Computed values

amorphous HfO2 with 6.7 OH per nm², trichloro(propyl)silane adsorbed, 1.19 nm² cell | transition-state theory on rev-vdW-DF2//r2SCAN+rVV10 (remark: not checked against measurements; includes a rearrangement of the surface; one patch of a glass that a learned potential made) | 150 °C rate constant for desorption as the intact molecule, as log10(k/s⁻¹) 11.8